DFT results

Calculations on AlVO3 in P-1 with r²SCAN+U yield a net magnetic moment μ of 0.00 μ_B/atom.
With r2SCAN meta-GGA, we obtain for CoPd3As2 in P-62m a net magnetic moment μ of 0.00 μ_B/atom.
With r2SCAN meta-GGA, we obtain for V2(CN2)N2 in Cmc21 a net magnetic moment μ of 0.29 μ_B/atom.
Calculations on FeGeS2 in Pbcm with r²SCAN+rVV10 (remark: the magnetic order is undecided) yield a net magnetic moment μ of 0.00 μ_B/atom.
With r2SCAN meta-GGA, we obtain for Fe2Ru4AlGe in R-3m (remark: the magnetic order is undecided) a net magnetic moment μ of 0.92 μ_B/atom.
Calculations on ZnSnSiO5 in P-1 with r²SCAN+rVV10 yield a net magnetic moment μ of 0.00 μ_B/atom.
Calculations on CsSrSi2NH6F22 in P1 with r2SCAN meta-GGA yield a net magnetic moment μ of 0.00 μ_B/atom.
Calculations on Sc4NbS8 in R-3m with r2SCAN meta-GGA yield a net magnetic moment μ of 0.00 μ_B/atom.
Calculations on SnIr2O6 in R-3m with r²SCAN+rVV10 (remark: the magnetic order is undecided) yield a net magnetic moment μ of 0.12 μ_B/atom.
Calculations on Y2CuO4 in I4/mmm with r2SCAN meta-GGA yield a net magnetic moment μ of 0.00 μ_B/atom.
With r2SCAN meta-GGA, we obtain for In3Mo4N8 in P63/mmc a net magnetic moment μ of 0.00 μ_B/atom.
With r²SCAN+rVV10, we obtain for Mn2GeSe5 in P-1 a net magnetic moment μ of 0.00 μ_B/atom.
With r²SCAN+U, we obtain for VSiO3 in R-3 a net magnetic moment μ of 0.00 μ_B/atom.
Calculations on Mn2TiSe4 in Cmmm with r2SCAN meta-GGA yield a net magnetic moment μ of 0.00 μ_B/atom.
With r²SCAN+rVV10, we obtain for Mn3CoP3 in Cmc21 a net magnetic moment μ of 0.00 μ_B/atom.
With r2SCAN meta-GGA, we obtain for BaNiAlSi2 in R-3m a net magnetic moment μ of 0.00 μ_B/atom.
Calculations on RhVS3 in Pnma with r²SCAN+rVV10 yield a net magnetic moment μ of 0.00 μ_B/atom.
Calculations on FeHfZrS5 in P21/c with HSE06+D3 yield a net magnetic moment μ of 0.00 μ_B/atom.
With r²SCAN+rVV10, we obtain for SbI2Cl in P1 a net magnetic moment μ of 0.00 μ_B/atom.
With r2SCAN meta-GGA, we obtain for U2TiC2 in Pm a net magnetic moment μ of 0.05 μ_B/atom.
With r2SCAN meta-GGA, we obtain for SrCoPdP2 in C2/m (remark: the magnetic order is undecided) a net magnetic moment μ of 0.00 μ_B/atom.
With r2SCAN meta-GGA, we obtain for LaRhSb in Pnma a net magnetic moment μ of 0.00 μ_B/atom.
With r²SCAN+U, we obtain for FeScTaO5 in Pbca a net magnetic moment μ of 0.00 μ_B/atom.
Calculations on V3As2Se3 in Cm with r²SCAN+rVV10 yield a net magnetic moment μ of 0.00 μ_B/atom.
With r2SCAN meta-GGA, we obtain for Zr8CrCo15 in R-3m a net magnetic moment μ of 0.72 μ_B/atom.
With r2SCAN meta-GGA, we obtain for tetragonal cesium azide a net magnetic moment μ of 0.00 μ_B/atom.
With r2SCAN meta-GGA, we obtain for MgTaO in C2/m a net magnetic moment μ of 0.00 μ_B/atom.
With r²SCAN+rVV10, we obtain for KAg3Te2 in C2/m a net magnetic moment μ of 0.00 μ_B/atom.
Calculations on LaMgNiN3 in Pmmn with r2SCAN meta-GGA yield a net magnetic moment μ of 0.34 μ_B/atom.
With r²SCAN+rVV10, we obtain for CuSe4S2Br2 in P-1 a net magnetic moment μ of 0.00 μ_B/atom.
With r2SCAN meta-GGA, we obtain for Li2Ti2Te3 in P63/mmc (remark: the magnetic order is undecided) a net magnetic moment μ of 0.00 μ_B/atom.
Calculations on SrGdCoMnO6 in P1 with r²SCAN+U yield a net magnetic moment μ of 1.40 μ_B/atom.